Calculated properties

DFT (PBEsol) predicts that Mn5Pt [C2/m] (remark: doubtful) has an average first-shell bond length around the Mn site of 2.670 angstrom.